Computed values

reaction between the adsorbates Al(CH3CH(CH2)CH3) and H that leaves one Al adatom and surface-bound CH3CH(CH3)CH3 on RuAl(110) terminated by aluminum and ruthenium by rev-vdW-DF2 (remark: this method puts whole depositions too far uphill) -> reaction energy (each species adsorbed separately) 0.24 eV
loss of one F atom from adsorbed SiFN(CH3)2 to the Si/Ti-terminated Ti5Si3(0001) surface, leaving SiN(CH3)2* and F* by RPBE//rev-vdW-DF2 (remark: not checked against measurements; the program warned about an electronic state) -> reaction energy (each species adsorbed separately) -0.54 eV
elementary step SiBr* → Br* + Si* on the Si-terminated Mo5Si3(110) slab by r²SCAN+rVV10//rev-vdW-DF2 (remark: not checked against measurements) -> reaction energy (each species adsorbed separately) -0.26 eV
CHCCHC(a) → 2 CHC(a) over Rh(100) by optB88-vdW//rev-vdW-DF2 (remark: not checked against measurements) -> reaction energy (each species adsorbed separately) -0.22 eV
the reaction ZnI* → Zn* + I* on Cu(111) by RPBE//rev-vdW-DF2 (remark: this method puts whole depositions too far uphill; an adsorbate has partly split) -> reaction energy (each species adsorbed separately) -0.05 eV
the reaction Pt(CH3)3(Cp)* + O* → Pt(CH3)3* + cyclo[CH(O)CHCHCHCH]* on Pt(111) by RPBE//rev-vdW-DF2 (remark: this method puts whole depositions too far uphill) -> reaction energy (each species adsorbed separately) -1.72 eV
the reaction CH2CH* → C2H2* + H* on Ir(100) by rev-vdW-DF2 (remark: not checked against measurements) -> reaction energy (each species adsorbed separately) -0.76 eV
dissociation of adsorbed SiHI3 into adsorbed SiI3 and H on Mo/Si-terminated tetragonal MoSi2(110) by RPBE//rev-vdW-DF2 (remark: not checked against measurements) -> reaction energy (each species adsorbed separately) -0.22 eV
hydroxylated anatase TiO2(001) with 4.7 terminal OH/nm², reaction (O)2Ti(NMe2)2* + H2O → (O)2Ti(NMe2)(OH)* + HNMe2 (co-reactant's ligand exchange; following O-H* + Ti(NMe2)4 → O-Ti(NMe2)3* + HNMe2 and then O-H* + O-Ti(NMe2)3* → (O)2Ti(NMe2)2* + HNMe2; the grafted Ti is bonded to two O of the surface), 1.28 nm² cell by HSE06-D3(BJ)//r²SCAN+rVV10 (remark: not checked against measurements; the starting fragment isn't quite the equation's) -> reaction energy (from the separated reactants to the separated products) -0.19 eV, reaction energy (from the separated reactants to the adsorbed products, before desorption) -1.12 eV, desorption energy of the gaseous product 0.93 eV
(101)-oriented alpha-cristobalite SiO2 with a silanol number of 4.9 OH/nm2 (all single silanols), reaction O-GaEt2* + H2O2 → O-GaEt(OOH)* + C2H6 (co-reactant's ligand exchange; following O-H* + GaEt3 → O-GaEt2* + C2H6; the grafted Ga is bonded to one O and one OH of the surface), 1.63 nm² cell by RPBE//r²SCAN+rVV10 (remark: not checked against measurements) -> reaction energy (from the separated reactants to the separated products) -0.99 eV, reaction energy (from the separated reactants to the separated products, at the best site found) -1.29 eV, reaction energy (from the separated reactants to the adsorbed products, before desorption) -0.56 eV, desorption energy of the gaseous product -0.42 eV
the reaction CH3CH2OH* → CH2CH2OH* + H* on Ru(0001) precovered with 2.0 CH2CHCHCH2 per nm², 1.02 nm² cell by RPBE//rev-vdW-DF2 (remark: not checked against measurements) -> reaction energy (each species adsorbed separately) 0.31 eV
otherwise H-covered Ge(110), reaction BH2* + H* → BH* + H2(g) (elimination from an adsorbed fragment; the group's H leaves with the other site's H, and its B atom bonds to that site) at two bonded surface atoms (Ge-BH2 and Ge-H), 1.36 nm² cell by ωB97M-V//r²SCAN+rVV10 (remark: not checked against measurements; other bonds change too) -> reaction energy (to the separated products) 1.98 eV
adsorbate-free (10-10) surface of wurtzite-type ZnO, reaction AlMe2* → AlMe* + Me* (further dissociation; following AlMe3 → AlMe2* + Me*; the grafted Al is bonded to two O and one Zn of the surface), 1.34 nm² cell by rev-vdW-DF2//r²SCAN+rVV10 (remark: not checked against measurements) -> reaction energy -0.09 eV
reaction (Cp)* → CHCHCHCHCH* on Al-terminated NiAl(100) by RPBE//rev-vdW-DF2 (remark: not checked against measurements) -> reaction energy (each species adsorbed separately) 0.16 eV
the reaction Ta(NH2)Cp(CO)2* → TaCp(NH)(CO)2* + H* on N-terminated ε-TaN(10-11) by RPBE//rev-vdW-DF2 (remark: this method puts whole depositions too far uphill) -> reaction energy (each species adsorbed separately) -0.94 eV
hydroxylated hexagonal La2O3(0001), with 10.0 OH per nm², reaction OH* + tBuOH → OtBu* + H2O (surface group's replacement), 1.20 nm² cell by RPBE//r²SCAN+rVV10 (remark: not checked against measurements; the product isn't quite the equation's) -> reaction energy (from the separated reactants to the separated products) 0.71 eV, reaction energy (from the separated reactants to the adsorbed products, before desorption) 0.27 eV, desorption energy of the gaseous product 0.44 eV
Si-rich hydrogenated amorphous silicon nitride (a-SiN:H, 13 at.% H, Si52N56H16 supercell), reaction Si-H + NH3 → Si-NH2 + H2 of one molecule with one Si-H bond, at one 1.48 Å bond picked for a low transition state, with the attacked Si bonded to 1 H and 3 N, and the leaving H to 1 Si by r²SCAN on r²SCAN+rVV10 geometries (remark: the same calculation in r2SCAN+rVV10 missed its lab check on reaction energies; the glass is a bond-switching model) -> reaction energy (from the free gas and the empty glass, with the by-product removed to the gas, negative if favourable) -0.48 eV
Si2H6* → SiH3SiH2* + H* on the Ni-terminated (100) surface of δ-Ni2Si (b < a < c setting) with 2.9 CH2CHCH2/nm² preadsorbed, 1.05 nm² cell by RPBE//rev-vdW-DF2 (remark: not checked against measurements; the layer rearranges into a higher form than its reference, and a lower one may exist; it may split as it lands; an adsorbate has partly split) -> reaction energy (each species adsorbed separately) -0.16 eV
the reaction Mo(NH2)(PF3)* → Mo(NH2)* + PF3* on Mo/N-terminated β-Mo2N(001) by optB88-vdW//rev-vdW-DF2 (remark: this method puts whole depositions too far uphill) -> reaction energy (each species adsorbed separately) 0.38 eV
Ti(0001) with a terrace Br density of 0.8 per nm², etch step *Ti + *Br → TiBr(g) (the Ti is an adatom, and takes Br from the terrace), 1.19 nm² cell by RPBE//r²SCAN+rVV10 (remark: not checked against measurements; its electronic state is in doubt; r2SCAN+rVV10's magnetism here may be an artefact; the open-shell product is less sure) -> reaction energy (to the separated products) 3.99 eV, desorption energy of the gaseous product 3.99 eV
a-GeS2, reaction Ge-S + H2 → Ge-H + H-S of one molecule with one Ge-S bond, at one 2.14 Å bond picked for a low product, with the attacked Ge bonded to 3 S, and the leaving S to 2 Ge at an angle of 104° to the bond by r²SCAN on r²SCAN+rVV10 geometries (remark: the same calculation in r2SCAN+rVV10 missed its lab check on reaction energies; a learned potential made the glass; the attacked bond doesn't fully break) -> reaction energy (from the free gas and the empty glass, negative if favourable) -0.55 eV
SiH4* + I* → SiH3* + HI* on Si-terminated Mo3Si(110) with an I precoverage of 5.9 per nm², 1.35 nm² cell by RPBE//rev-vdW-DF2 (remark: not checked against measurements; an adsorbed state may be short-lived) -> reaction energy (each species adsorbed separately) 0.38 eV
clean, unpassivated diamond(100) (2 × 1) with non-buckled dimers, etch step F2(g) → 2 F (each on 1 C) (F2 breaking its F-F bond), 1.01 nm² cell by r²SCAN+rVV10 (remark: not checked against measurements; r2SCAN+rVV10's magnetism here may be an artefact) -> reaction energy (from the separated reactants to the product) -7.46 eV
reaction Al(N(CH3)2)(iPr-amd)* → Al(N(CH3)2)* + iPr-amd* on Al/Cu-terminated θ-CuAl2(101), iPr-amd: N,N'-diisopropylacetamidinate by r²SCAN+rVV10//rev-vdW-DF2 (remark: this method puts whole depositions too far uphill) -> reaction energy (each species adsorbed separately) 0.62 eV